At the r2SCAN+U shifted to the HSE06 gap level, CoGaO₆W (P4₂nm, no. 102) shows a photon energy at which the direct absorption coefficient reaches 1 μm⁻¹ of 3.23 eV, a calculated absorption edge offset above E_g of 0.37 eV, a photon energy at which the direct absorption coefficient reaches 10 μm⁻¹ of 3.75 eV, a coefficient of direct absorption for 589 nm light of 0.00 per μm and a limiting efficiency of a 0.5-micrometre-thick solar cell based on the direct absorption spectrum of 2.4 %. According to r2SCAN shifted to the HSE06 gap with spin–orbit coupling, Rb3K3SrI8 (R-3m) has a photon energy at which the direct absorption coefficient reaches 1 μm⁻¹ of 4.77 eV, a calculated absorption edge offset above E_g of 0.03 eV, a photon energy at which the direct absorption coefficient reaches 10 μm⁻¹ of 5.53 eV, a coefficient of direct absorption for 589 nm light of 0.00 per μm and a limiting efficiency of a 0.5-micrometre-thick solar cell based on the direct absorption spectrum of 0.0 %. At the r2SCAN+rVV10 shifted to the HSE06 gap level, potassium calcium iodide (Cmcm, no. 63) shows a photon energy at which the direct absorption coefficient reaches 1 μm⁻¹ of 5.01 eV, a calculated absorption edge offset above E_g of 0.39 eV, a photon energy at which the direct absorption coefficient reaches 10 μm⁻¹ of 5.65 eV, a coefficient of direct absorption for 589 nm light of 0.00 per μm and a limiting efficiency of a 0.5-micrometre-thick solar cell based on the direct absorption spectrum of 0.0 %. According to r2SCAN+rVV10 shifted to the HSE06 gap, RbNa2ScBr6 (R3) has a photon energy at which the direct absorption coefficient reaches 1 μm⁻¹ of 4.80 eV, a calculated absorption edge offset above E_g of 0.01 eV, a photon energy at which the direct absorption coefficient reaches 10 μm⁻¹ of 4.82 eV, a coefficient of direct absorption for 589 nm light of 0.00 per μm and a limiting efficiency of a 0.5-micrometre-thick solar cell based on the direct absorption spectrum of 0.0 %. At the r2SCAN+rVV10 shifted to the HSE06 gap level, AuF₅Hg (P1̄, no. 2) shows a photon energy at which the direct absorption coefficient reaches 1 μm⁻¹ of 4.11 eV, a calculated absorption edge offset above E_g of 0.94 eV, a photon energy at which the direct absorption coefficient reaches 10 μm⁻¹ of 4.90 eV, a coefficient of direct absorption for 589 nm light of 0.00 per μm and a limiting efficiency of a 0.5-micrometre-thick solar cell based on the direct absorption spectrum of 0.0 %. According to r2SCAN+rVV10 shifted to the HSE06 gap, Cl₈Cs₃NaRb₄ (R3̄m, no. 166) has a photon energy at which the direct absorption coefficient reaches 1 μm⁻¹ of 6.09 eV, a calculated absorption edge offset above E_g of 0.03 eV, a photon energy at which the direct absorption coefficient reaches 10 μm⁻¹ of 6.89 eV, a coefficient of direct absorption for 589 nm light of 0.00 per μm and a limiting efficiency of a 0.5-micrometre-thick solar cell based on the direct absorption spectrum of 0.0 %. According to r2SCAN shifted to the HSE06 gap, Cs₂F₅Sb (Cmcm, no. 63) has a photon energy at which the direct absorption coefficient reaches 1 μm⁻¹ of 6.23 eV, a calculated absorption edge offset above E_g of 0.07 eV, a photon energy at which the direct absorption coefficient reaches 10 μm⁻¹ of 6.35 eV, a coefficient of direct absorption for 589 nm light of 0.00 per μm and a limiting efficiency of a 0.5-micrometre-thick solar cell based on the direct absorption spectrum of 0.0 %. At the r2SCAN shifted to the HSE06 gap level, CsRbAl2As2O7 (Imm2) shows a photon energy at which the direct absorption coefficient reaches 1 μm⁻¹ of 5.19 eV, a calculated absorption edge offset above E_g of 0.27 eV, a photon energy at which the direct absorption coefficient reaches 10 μm⁻¹ of 5.75 eV, a coefficient of direct absorption for 589 nm light of 0.00 per μm and a limiting efficiency of a 0.5-micrometre-thick solar cell based on the direct absorption spectrum of 0.0 %. At the r2SCAN shifted to the HSE06 gap level, aluminum antimonate (I4₁md, no. 109) shows a photon energy at which the direct absorption coefficient reaches 1 μm⁻¹ of 4.21 eV, a calculated absorption edge offset above E_g of 0.75 eV, a photon energy at which the direct absorption coefficient reaches 10 μm⁻¹ of 5.74 eV, a coefficient of direct absorption for 589 nm light of 0.00 per μm and a limiting efficiency of a 0.5-micrometre-thick solar cell based on the direct absorption spectrum of 0.0 %. At the r2SCAN shifted to the HSE06 gap level, thallium tetrafluoroborate (Pnma, no. 62) shows a photon energy at which the direct absorption coefficient reaches 1 μm⁻¹ of 6.97 eV, a calculated absorption edge offset above E_g of 0.11 eV, a photon energy at which the direct absorption coefficient reaches 10 μm⁻¹ of 7.12 eV, a coefficient of direct absorption for 589 nm light of 0.00 per μm and a limiting efficiency of a 0.5-micrometre-thick solar cell based on the direct absorption spectrum of 0.0 %. According to r2SCAN shifted to the HSE06 gap, Ba₇BrClF₁₂ (P6̄, no. 174) has a photon energy at which the direct absorption coefficient reaches 1 μm⁻¹ of 7.25 eV, a calculated absorption edge offset above E_g of 0.24 eV, a photon energy at which the direct absorption coefficient reaches 10 μm⁻¹ of 8.43 eV, a coefficient of direct absorption for 589 nm light of 0.00 per μm and a limiting efficiency of a 0.5-micrometre-thick solar cell based on the direct absorption spectrum of 0.0 %. At the r2SCAN shifted to the HSE06 gap level, AlLaMoO₆ (P312, no. 149) shows a photon energy at which the direct absorption coefficient reaches 1 μm⁻¹ of 4.06 eV, a calculated absorption edge offset above E_g of 0.40 eV, a photon energy at which the direct absorption coefficient reaches 10 μm⁻¹ of 4.27 eV, a coefficient of direct absorption for 589 nm light of 0.00 per μm and a limiting efficiency of a 0.5-micrometre-thick solar cell based on the direct absorption spectrum of 0.0 %. At the r2SCAN shifted to the HSE06 gap level, BaO₆SrZr₂ (P4/mmm, no. 123) shows a photon energy at which the direct absorption coefficient reaches 1 μm⁻¹ of 5.15 eV, a calculated absorption edge offset above E_g of 0.38 eV, a photon energy at which the direct absorption coefficient reaches 10 μm⁻¹ of 5.68 eV, a coefficient of direct absorption for 589 nm light of 0.00 per μm and a limiting efficiency of a 0.5-micrometre-thick solar cell based on the direct absorption spectrum of 0.0 %. According to r2SCAN shifted to the HSE06 gap, MoO₈TiY₂ (I4̄, no. 82) has a photon energy at which the direct absorption coefficient reaches 1 μm⁻¹ of 3.91 eV, a calculated absorption edge offset above E_g of 0.10 eV, a photon energy at which the direct absorption coefficient reaches 10 μm⁻¹ of 4.12 eV, a coefficient of direct absorption for 589 nm light of 0.00 per μm and a limiting efficiency of a 0.5-micrometre-thick solar cell based on the direct absorption spectrum of 0.1 %. According to r2SCAN+rVV10 shifted to the HSE06 gap, C₂₀H₄₀Ag₂N₂O₆S₈ (P1̄, no. 2) has a photon energy at which the direct absorption coefficient reaches 1 μm⁻¹ of 4.53 eV, a calculated absorption edge offset above E_g of 0.18 eV, a photon energy at which the direct absorption coefficient reaches 10 μm⁻¹ of 5.80 eV, a coefficient of direct absorption for 589 nm light of 0.00 per μm and a limiting efficiency of a 0.5-micrometre-thick solar cell based on the direct absorption spectrum of 0.0 %. At the r2SCAN+rVV10 shifted to the HSE06 gap level, C₃₀H₂₄Mo₄N₆Ni₂O₁₄ (P1̄, no. 2) shows a photon energy at which the direct absorption coefficient reaches 1 μm⁻¹ of 3.88 eV, a calculated absorption edge offset above E_g of 0.46 eV, a photon energy at which the direct absorption coefficient reaches 10 μm⁻¹ of 5.07 eV, a coefficient of direct absorption for 589 nm light of 0.00 per μm and a limiting efficiency of a 0.5-micrometre-thick solar cell based on the direct absorption spectrum of 0.4 %. At the r2SCAN shifted to the HSE06 gap level, CuMnRbS₂ (I4̄m2, no. 119) shows a photon energy at which the direct absorption coefficient reaches 1 μm⁻¹ of 3.13 eV, a calculated absorption edge offset above E_g of 0.12 eV, a photon energy at which the direct absorption coefficient reaches 10 μm⁻¹ of 3.46 eV, a coefficient of direct absorption for 589 nm light of 0.00 per μm and a limiting efficiency of a 0.5-micrometre-thick solar cell based on the direct absorption spectrum of 3.1 %. According to r2SCAN shifted to the HSE06 gap with spin–orbit coupling, Br₆LaPbTl (P3̄1c, no. 163) has a photon energy at which the direct absorption coefficient reaches 1 μm⁻¹ of 3.89 eV, a calculated absorption edge offset above E_g of 0.02 eV, a photon energy at which the direct absorption coefficient reaches 10 μm⁻¹ of 4.27 eV, a coefficient of direct absorption for 589 nm light of 0.00 per μm and a limiting efficiency of a 0.5-micrometre-thick solar cell based on the direct absorption spectrum of 0.1 %. According to r2SCAN shifted to the HSE06 gap, Sillén-type BaBiO2Br (Cmcm) has a photon energy at which the direct absorption coefficient reaches 1 μm⁻¹ of 4.68 eV, a calculated absorption edge offset above E_g of 0.45 eV, a photon energy at which the direct absorption coefficient reaches 10 μm⁻¹ of 4.96 eV, a coefficient of direct absorption for 589 nm light of 0.00 per μm and a limiting efficiency of a 0.5-micrometre-thick solar cell based on the direct absorption spectrum of 0.0 %. At the r2SCAN shifted to the HSE06 gap level, Ag₂F₈Zn (P2₁/c, no. 14) shows a photon energy at which the direct absorption coefficient reaches 1 μm⁻¹ of 3.09 eV, a calculated absorption edge offset above E_g of 0.16 eV, a photon energy at which the direct absorption coefficient reaches 10 μm⁻¹ of 3.44 eV, a coefficient of direct absorption for 589 nm light of 0.00 per μm and a limiting efficiency of a 0.5-micrometre-thick solar cell based on the direct absorption spectrum of 3.8 %. At the r2SCAN+U shifted to the HSE06 gap level, LiMn₂Na₃O₆ (C2/m, no. 12) shows a photon energy at which the direct absorption coefficient reaches 1 μm⁻¹ of 3.79 eV, a calculated absorption edge offset above E_g of 0.09 eV, a photon energy at which the direct absorption coefficient reaches 10 μm⁻¹ of 3.95 eV, a coefficient of direct absorption for 589 nm light of 0.00 per μm and a limiting efficiency of a 0.5-micrometre-thick solar cell based on the direct absorption spectrum of 0.3 %. At the r2SCAN+rVV10 shifted to the HSE06 gap level, C₁₄H₁₇NO₅ (P2₁, no. 4) shows a photon energy at which the direct absorption coefficient reaches 1 μm⁻¹ of 3.91 eV, a calculated absorption edge offset above E_g of 0.16 eV, a photon energy at which the direct absorption coefficient reaches 10 μm⁻¹ of 5.81 eV, a coefficient of direct absorption for 589 nm light of 0.00 per μm and a limiting efficiency of a 0.5-micrometre-thick solar cell based on the direct absorption spectrum of 0.1 %. According to r2SCAN+U shifted to the HSE06 gap, Mo₃Ni₂O₈ (P6₃mc, no. 186) has a photon energy at which the direct absorption coefficient reaches 1 μm⁻¹ of 2.82 eV, a calculated absorption edge offset above E_g of 0.03 eV, a photon energy at which the direct absorption coefficient reaches 10 μm⁻¹ of 3.16 eV, a coefficient of direct absorption for 589 nm light of 0.00 per μm and a limiting efficiency of a 0.5-micrometre-thick solar cell based on the direct absorption spectrum of 6.8 %. According to r2SCAN shifted to the HSE06 gap with spin–orbit coupling, BiBr₆NaRb₂ (P2₁/c, no. 14) has a photon energy at which the direct absorption coefficient reaches 1 μm⁻¹ of 3.21 eV, a calculated absorption edge offset above E_g of 0.01 eV, a photon energy at which the direct absorption coefficient reaches 10 μm⁻¹ of 3.32 eV, a coefficient of direct absorption for 589 nm light of 0.00 per μm and a limiting efficiency of a 0.5-micrometre-thick solar cell based on the direct absorption spectrum of 2.7 %. At the r2SCAN+rVV10 shifted to the HSE06 gap level, C₈H₃₂Mg₂N₂O₂₄ (P1̄, no. 2) shows a photon energy at which the direct absorption coefficient reaches 1 μm⁻¹ of 4.36 eV, a calculated absorption edge offset above E_g of 0.05 eV, a photon energy at which the direct absorption coefficient reaches 10 μm⁻¹ of 4.58 eV, a coefficient of direct absorption for 589 nm light of 0.00 per μm and a limiting efficiency of a 0.5-micrometre-thick solar cell based on the direct absorption spectrum of 0.0 %. At the r2SCAN+U shifted to the HSE06 gap level, CuNiV4O12 (C2) shows a photon energy at which the direct absorption coefficient reaches 1 μm⁻¹ of 3.54 eV, a calculated absorption edge offset above E_g of 0.18 eV, a photon energy at which the direct absorption coefficient reaches 10 μm⁻¹ of 5.01 eV, a coefficient of direct absorption for 589 nm light of 0.00 per μm and a limiting efficiency of a 0.5-micrometre-thick solar cell based on the direct absorption spectrum of 0.3 %. According to r2SCAN+U+rVV10 shifted to the HSE06 gap, Br₃ClCo₂ (Pmm2, no. 25) has a photon energy at which the direct absorption coefficient reaches 1 μm⁻¹ of 3.97 eV, a calculated absorption edge offset above E_g of 0.33 eV, a photon energy at which the direct absorption coefficient reaches 10 μm⁻¹ of 4.25 eV, a coefficient of direct absorption for 589 nm light of 0.00 per μm and a limiting efficiency of a 0.5-micrometre-thick solar cell based on the direct absorption spectrum of 0.1 %. According to r2SCAN shifted to the HSE06 gap, CdN₂Si (Pna2₁, no. 33) has a photon energy at which the direct absorption coefficient reaches 1 μm⁻¹ of 3.79 eV, a calculated absorption edge offset above E_g of 0.99 eV, a photon energy at which the direct absorption coefficient reaches 10 μm⁻¹ of 4.45 eV, a coefficient of direct absorption for 589 nm light of 0.00 per μm and a limiting efficiency of a 0.5-micrometre-thick solar cell based on the direct absorption spectrum of 0.3 %. According to r2SCAN+U shifted to the HSE06 gap, EuF₅Ni (C2/c, no. 15) has a photon energy at which the direct absorption coefficient reaches 1 μm⁻¹ of 3.36 eV, a calculated absorption edge offset above E_g of 0.03 eV, a photon energy at which the direct absorption coefficient reaches 10 μm⁻¹ of 3.42 eV, a coefficient of direct absorption for 589 nm light of 0.00 per μm and a limiting efficiency of a 0.5-micrometre-thick solar cell based on the direct absorption spectrum of 1.4 %. At the r2SCAN shifted to the HSE06 gap level, KMgCl₃·6H₂O (C2/c, no. 15) shows a photon energy at which the direct absorption coefficient reaches 1 μm⁻¹ of 6.82 eV, a calculated absorption edge offset above E_g of 0.06 eV, a photon energy at which the direct absorption coefficient reaches 10 μm⁻¹ of 7.38 eV, a coefficient of direct absorption for 589 nm light of 0.00 per μm and a limiting efficiency of a 0.5-micrometre-thick solar cell based on the direct absorption spectrum of 0.0 %. At the r2SCAN+rVV10 shifted to the HSE06 gap level, Br₆CdCsLa (P3̄1c, no. 163) shows a photon energy at which the direct absorption coefficient reaches 1 μm⁻¹ of 4.77 eV, a calculated absorption edge offset above E_g of 0.11 eV, a photon energy at which the direct absorption coefficient reaches 10 μm⁻¹ of 5.06 eV, a coefficient of direct absorption for 589 nm light of 0.00 per μm and a limiting efficiency of a 0.5-micrometre-thick solar cell based on the direct absorption spectrum of 0.0 %. At the r2SCAN+U shifted to the HSE06 gap level, BaF₇MgV (P2₁/c, no. 14) shows a photon energy at which the direct absorption coefficient reaches 1 μm⁻¹ of 6.48 eV, a calculated absorption edge offset above E_g of 2.82 eV, a photon energy at which the direct absorption coefficient reaches 10 μm⁻¹ of 7.68 eV, a coefficient of direct absorption for 589 nm light of 0.00 per μm and a limiting efficiency of a 0.5-micrometre-thick solar cell based on the direct absorption spectrum of 0.1 %.